(311)-oriented Y$_{15}$PdAu$_{16}$ surface (Fm$\bar{3}$m, cubic); r2SCAN; E$_{surf}$ 1.13 J/m2